Ga-Zn-O in the amorphous phase (Ga:Zn at. ratio 1:2), O atom (bonded to 1 Ga and 3 Zn at 1.87 to 2.06 Å), quenched structure 4, no defects
functional: r²SCAN with semicore states
remark: such values missed their lab check; a learned potential made the glass
¹⁷O quadrupolar coupling constant C_Q: -2.33 MHz

pristine In₀.₅Ga₀.₅As (110) facet, surface In atom (bonded to 3 As, and to Cl of the adsorbate; 0.3 Å below the adsorbate-free surface's top heavy atom) beside reacted Cl2 (split into Cl (on In) and Cl (on As)), surface coverage 0.69 nm⁻²
functional: PBEsol ΔSCF on r²SCAN+rVV10 geometries
remark: its lab check passed, but had no case like this; the alloy is an ordered stand-in; other products may be lower
XPS chemical shift of In 3d5/2 from the substrate component: 0.12 eV

monoclinic HfO₂ (P2₁/c), titanium–nitrogen defect pair (Ti(Hf)–Nᵢ), spin state with total moment 0 μB for defect charge +1 and 1 μB for defect charge 0, metastable form of the defect at charge 0
functional: HISS
remark: one charge is never the lowest (negative U); the host also self-traps holes; such barriers missed their lab check, and real ones can be far lower
Eb,p (classical, CC diagram, q = 0 before capture): 2.01 eV
Marcus barrier for hole capture in charge state 0: 1.77 eV

Rh(EtCp)(CO)2 adsorbed on Rh(111) precovered with 5.7 NH per nm², 1.57 nm² cell
functional: RPBE//rev-vdW-DF2
remark: the same calculation in rev-vdW-DF2 missed its lab check on clean surfaces; it may split as it lands
adsorption energy penalty vs. the clean surface (positive = weaker binding): 1.20 eV

α-GaN, boron–indium defect pair (B(Ga)–In(Ga)), charge +1, C1 symmetry, local vibrational mode: the 4th highest of 9, mostly of atoms other than the defect's B, in a phonon gap
functional: DFT-r2SCAN
remark: its lab check passed, but had no case like this
harmonic frequency: 514 cm-1

bare MgO(100), ordered monolayer of the sulfonic acid C6H6O3S (R-SO3H → RSO3* + H*, R = phenyl, H* on a surface anion), 3.25 molecules per nm², 2 per cell
functional: BEEF-vdW on rev-vdW-DF2 geometries
remark: not checked against measurements
energy of reaction per attached molecule starting from the unfunctionalised substrate and the gas (negative if downhill): -2.06 eV

TiN(111), with a full layer of NH in the places of the next N, Si atom (in C4H13N2Si; bonded to H and 2 N, and to N of the surface) of the adsorbed product of the step N-H* + SiH(NMe2)3 → N-SiH(NMe2)2* + HNMe2, coverage 1.08 per nm²
functional: r²SCAN+rVV10
remark: an idealized termination; the product may have lower forms
Si-H bond distance: 1.49 angstrom
shortest Si-N bond distance: 1.75 angstrom
max. Si-N bond distance: 1.76 angstrom
d(Si–N_surf): 1.71 angstrom
vertical position with respect to the top non-H surface atom prior to adsorption: 1.8 angstrom

otherwise clean AlAs(110) surface, reaction CH3* → CH2* + H* (decomposition of an adsorbed fragment; the group's H moves to a surface Al atom that is two bonds from its site, and its C atom bonds to a surface As atom that is bonded to its site) at two bonded surface atoms (Al-CH3 and As-H), 1.36 nm² supercell
functional: r²SCAN+rVV10
remark: not checked against measurements
reaction energy (E_products − E_reactants): 1.26 eV

reaction of HfF* with H* forming Hf* and HF* on Hf/N-terminated HfN(100)
functional: rev-vdW-DF2
remark: this method missed its lab check; freeing the products takes more than this barrier; a lower minimum lies just before the saddle; only an estimate, as no saddle converged; a reactant or product has no intact minimum
barrier height from the separately adsorbed reactants: 2.68 eV

aqueous conversion of [TiO(C6H5O3)(OH)3]²⁻ (octahedral, singlet, ligand bound by 1 carbonyl O and 1 phenolic O) to [TiO(C6H5O3)(OH)3]²⁻ (trigonal bipyramidal, singlet, ligand bound by 1 phenolic O), ligand, in any protonation state: maltolate
functional: ωB97M-V/SMD//B3LYP-D4 with 12 explicit outer waters and a learned potential's vibrations
remark: not checked against measurements; unsure by about 10 kJ/mol
standard ΔG at 25 °C: 16.0 kJ/mol

rutile GeO2 (P42/mnm), Cu on Ge's site, charge -2, spin 1/2, about C2h symmetry, nucleus: Cu with 6 O at 1.95 to 2.05 Å, part of the defect and with the most spin
functional: r²SCAN on HSE06 geometries
local spin population from Voronoi analysis: 0.747 electrons

cleavage of the Mo–O bond by H₃PO₄ in water for the MoO₂(OH)-OMoO₂OH cluster model of MoO₃, 4 extra explicit H2O, [etchant] = 1 M, incoming ligand coordinates to the metal first
functional: ωB97M-V/SMD//B3LYP-D4
remark: this method missed its lab check; includes the metal's uptake of water; the metal may hold too few waters; forms with a further bridge, which can be much lower, were left out
electronic energy of the exit-channel complex relative to the separated-reactant asymptote: -76.6 kJ/mol

clean nickel (111) surface, ordered monolayer of the phosphonic acid C8H19O3P (R-PO(OH)2 → RPO3* + H2, R = octyl), coverage 3.21 molecules nm⁻², 1 per surface cell
functional: r²SCAN+rVV10 on rev-vdW-DF2 geometries
remark: not checked against measurements; uncertain by about 0.2 μB
spin moment change Δms of the FM slab on coating: 0.3 μB per molecule

aqueous conversion of [Mn(C2H3O2)(H2O)5]²⁺ (octahedral, quintet, ligand bound by 1 carboxyl O) to [Mn(C2H4O2)(OH)(H2O)4]²⁺ (octahedral, quintet, ligand bound by 1 carboxyl O, protonated at carboxyl O), balanced by liquid water; ligand, in any protonation state: acetate
functional: LC-ωPBE-D3(BJ)/SMD//B3LYP-D4 with no outer waters
remark: not checked against measurements
standard ΔG at 25 °C: -10.6 kJ/mol

O₂Zr (Pca2₁), polar orthorhombic cell, lattice parameters b < c < a, [010] uniaxial tension, remaining stresses fully relaxed
functional: DFT-r2SCAN
lateral strain ε_lat parallel to [100] at 13.8% axial extension: -4.1 %
lateral strain ε_lat parallel to [100] at 15% axial extension: -4.5 %
lateral strain ε_lat parallel to [100] at 16.2% axial extension: -4.8 %
lateral strain ε_lat parallel to [100] at 17.5% axial extension: -4.9 %

Ir(111), with a quarter layer of O in fcc hollows (2×2), band of the antisymmetric Ru-C stretch of CH bonded to two C and Ru (mixed with the skeletal bend at C bonded to three C and Ru; skeletal bend at CH bonded to two C and Ru; the lower in wavenumber of 2 such; one mode per cell) at the reacting site after the step Ru(EtCp)2 → C14H17Ru* + H* (Ru(EtCp)2 dissociates at a C-H bond of an ethyl's CH3), 1.0 nm² cell
functional: DFT-PBEsol
remark: not checked against measurements; the product may have lower forms
IR intensity per cell from the dynamic dipole normal to the surface: 0.0 km/mol